First-principles data

Within PBE0-D3(BJ)//ωB97X-D3(BJ), the AlF⁺ + Cl + 2e⁻ channel in electron ionization of gaseous AlFCl (remark: not checked against measurements) is found to have a thermochemical threshold E$_{th}$(0 K) of 12.59 eV. adsorbed Mo(C$_6$H$_6$)$_2$ on β-phase Mo$_2$N(001) with a mixed Mo–N termination was studied in optB88-vdW//rev-vdW-DF2 (remark: the same calculation in rev-vdW-DF2 missed its lab check on binding energies), where its adsorption Gibbs free energy ΔG$_{ads}$(T, p) at T = 200 °C and p = 10 Pa, harmonic approximation equals -0.41 eV, its adsorption Gibbs free energy ΔG$_{ads}$(T, p) at T = 300 °C and p = 10 Pa, harmonic approximation equals -0.13 eV and its adsorption Gibbs free energy ΔG$_{ads}$(T, p) at T = 400 °C and p = 10 Pa, harmonic approximation equals 0.13 eV. polar orthorhombic (Pca21) HfO2 with N on 3.12% of the anion sites and F on 3.12% of the anion sites (stress-free, Hf32O60N2F2 cell, single domain, axis 1 the long one and 3 along the polarization as counted from fluorite) was studied in DFT-PBEsol (remark: not checked against measurements), where its second-order elastic constant C44 equals 88 GPa, its second-order elastic constant C55 equals 90 GPa and its second-order elastic constant C66 equals 128 GPa. Within r²SCAN+rVV10, Gd,Ge-codoped m-Hf$_{0.5}$Zr$_{0.5}$O$_2$ (P21/c), 12.5% Gd and 6.25% Ge per cation site, compensating V_O on 3.12% of O sites (stress-free, one quasi-random Hf13Zr13Gd4Ge2O62 cell) (remark: not checked against measurements; the cell is held, and may deform if free) is found to have an ε$_∞$ (mean) of 4.56. Within transition-state theory on HSE06-D3(BJ)//r²SCAN+rVV10, the reaction O-H* + Hf(OtBu)4 → O-Hf(OtBu)3* + tBuOH (Hf(OtBu)4 = tetrakis(tert-butoxo)hafnium) at a full inhibitor layer of bis(dimethylamino)dimethylsilane (bound by SiMe2(NMe2)2 + H* → SiC4H12N* + C2H7N; 1.7 per nm²) on a-HfO$_2$ (6.7 OH/nm²) (1.19 nm² cell, gas at 10 Pa) (remark: not checked against measurements; a higher saddle may lie on the way; a surface atom is drawn up, over an unknown barrier; an unconfirmed saddle; one patch of a glass that a learned potential made; with estimated vibrations) is found to have a log10 of the probability of reaction per gas-surface collision at 250 °C of -13.6. Within rev-vdW-DF2, the reaction Ru(PhEt)(chd)* → Ru(cyclo[CH2CHCHCHCHCH])(PhEt)* + H* on Ru(0001) (PhEt: ethylbenzene, chd: 1,3-cyclohexadiene) (remark: this method missed its lab check) is found to have a forward barrier E$_a$,fwd, referenced to the adsorbed reactant of 1.18 eV and a transition-state energy relative to the gas-phase reactant of -0.76 eV. An O atom (bonded to 4 In; 2.99 Å from the defect) at an O vacancy holding one H (charge -1; as H on metal; the missing O was bonded to 2 In and 1 Ga; nearest metals In at 1.7 Å, In at 1.8 Å, In at 2.1 Å, In at 3.0 Å and In at 3.6 Å) in amorphous In-Ga-Zn oxide (In:Ga:Zn = 4:1:1) was studied in DFT-r2SCAN (remark: not checked against measurements; a learned potential made the glass; it may ionize in a larger cell; metals trap two of the electrons, and in HSE06 such forms are almost never as stable as charge +1; without the cell's charged background, about 0.2 eV higher per unit of positive charge; with the core hole its sign may differ), where its O 1s XPS binding energy shift (initial-state approximation) referenced to the mean of all O sites in the defect-free film equals 0.12 eV and its initial-state O 1s core-level shift (CLS) from the same atom's binding energy in the pristine structure equals -0.07 eV. Within DFT-r2SCAN, InAs (F-43m) with 6.25% of the In atoms replaced by Zn (1.1×10²¹ cm⁻³) (periodic array of neutral dopants, at the undoped r2SCAN+rVV10 lattice, no spin-orbit coupling) (remark: the same calculation in HSE06 missed its lab check) is found to have an absorption-edge blueshift of the pristine host in the rigid-band approximation (RBA) at equivalent hole doping of 0.555 eV, a m$_{opt}$ (pristine host, rigid-band model, equal hole density) of 0.499 mₑ and an unscreened Drude plasma frequency of the pure host with equivalent rigid-band hole doping of 1.75 eV. La$_2$Sn$_5$ (Cmmm) (r2SCAN structure, axes a < c < b) was studied in r²SCAN with spin–orbit coupling, where its ballistic-limit conductance per cross-sectional area, current crossing the (111) plane equals 0.265 ×10¹⁵ S/m². Within ωB97X-D3(BJ), gaseous Si(tBu)F2⁺ (singlet, cation of: (tert-butyl)difluorosilicon) is found to have a central atom–ligand distance d(Si–C) of 1.833 Å, a central atom–ligand distance d(Si–F) of 1.546 Å, a C–Si–F angle of 124 deg and a F–Si–F angle of 112 deg. Within PBE0-D3(BJ), gaseous Ti(NMe2)3(O2CH) is found to have a magnitude of the dipole moment of 1.07 D, an orbital energy of the HOMO of -6.17 eV, a computed HOMO-LUMO separation of 5.34 eV, a ZPE correction to the electronic energy of 707.3 kJ mol⁻¹, a standard molar entropy at 298 K of 582 J/(mol K) and a harmonic ν̃ of the most intense IR band of 2976 cm⁻¹. gaseous PHEt (name: ethylhydridophosphorus) was studied in ωB97M-V//ωB97X-D3(BJ), where its proportion of P 3p character in the vertically ionised molecular orbital equals 93 %, its proportion of H 1s character in the vertically ionised molecular orbital equals 5 % and its root-mean-square orbital radius r$_{rms}$ of the electron removed by vertical ionization equals 1.5 Å. the reaction MoCp(CO)2(NO)* → Mo(cyclo[CCHCHCHCH])(CO)2(NO)* + H* on Mo(110) precovered with 1.1 (Cp) per nm² (1.75 nm² cell) was studied in rev-vdW-DF2 (remark: this method missed its lab check on clean surfaces' barriers; the barrier may be too high, as the path starts above the reactants' lowest state; the clean surface's value is doubtful), where its ΔΔE_TS (covered − clean, each vs. gas phase) equals 0.11 eV. the bond scission of adsorbed Mo(PF$_3$)$_6$ that gives Mo(PF$_3$)$_5$* and PF$_3$* on Si-terminated MoSi$_2$(112) with the tetragonal crystal structure was studied in harmonic transition-state theory on RPBE//rev-vdW-DF2, where its common logarithm of the rate constant of the back reaction in s⁻¹ per site, at 300 °C and unit coverages equals 7.1 and its log10 of the reactive sticking probability at 300 °C equals -22.9. loss of neutral H$_2$O from YCl$_3$(OH$_2$)⁻ to form YCl$_3$⁻ in the gas phase was studied in ωB97M-V//ωB97X-D3(BJ) (remark: not checked against measurements), where its reaction energy for dissociation at 0 K equals 0.47 eV. the first transition state in the aqueous cleavage of the Si-N bond of Si(OPO(OH)2)(OH)2-NHSiH3 (a cluster model of nitride in phosphoric acid) by HF2⁻ (3 further explicit waters, etchant at 1 mol/L, associative path; at this point: Si-F forms and H transfer) was studied in ωB97M-V/SMD//B3LYP-D4, where its bond order (Wiberg) of the Si–N linkage to the departing fragment equals 0.79, its IAO atomic charge at the Si centre equals 1.87 e, its IAO atomic charge on the departing N atom equals -1.20 e and its forming-bond Si–F Wiberg index equals 0.17.